Calculated properties

Q: What does HSE06 hybrid DFT give for neutral titanium on the germanium site (Ti_Ge) in ZrTi2GeO8 (Cmm2, no. 35) (supercell of 48 atoms)?
A: The calculated widest gap in the density of states around EF is 3.389 eV and the calculated highest occupied to lowest unoccupied eigenvalue gap is 3.389 eV.

Task: estimate the HISS result for CaLa2CBi (P4/mmm, no. 123).
Answer: elastic stiffness constant C33 115.8 GPa, elastic stiffness constant C44 44.79 GPa and Poisson's ratio (Hill) 0.207

Task: estimate the r2SCAN meta-GGA result for neutral nickel on the iridium site (Ni_Ir) (8-fold site) in Ir2RhNiAl4 (P4mm, no. 99) (32-site supercell, all Δμ = 0 relative to the elemental phases).
Answer: defect formation energy 0.92 eV

Task: estimate the r²SCAN+rVV10 result for substitutional iron on the iridium site (Fe_Ir) in Sr3CoIrO6 (R-3c, no. 167) (on 1 of 4 sublattice sites).
Answer: density of electronic states g(E) within roughly 0.4 eV on either side of the Fermi level 0.415 states/eV per atom, degree of spin polarisation around EF -57.67 %, net spin magnetisation per cell 19.27 Bohr magnetons and largest atomic spin magnetic moment 3.358 Bohr magnetons